DFT results

Ta2WMo2Si3 in C2/c, Pb(Ta), substituted fraction x = 1/8 | MACE-MPA-0 (machine-learned potential) | substitution energy 4.15 eV